DFT results

| Compound | Case | Theory | Remark | Stacking energy (enthalpy) referenced to AbC AcB [meV per unit cell] | Interlayer spacing d (between the facing atomic planes) [Å] |
|---|---|---|---|---|---|
| an antiparallel bilayer of PtSe2 midway between AbC AcB and AbC BaC stacking | under a vertical pressure of 1 GPa, sites lettered from the bottom, anions in capitals | optB86b-vdW | not checked against measurements; sensitive to the choice of valence shells | 40.78 | 2.822 |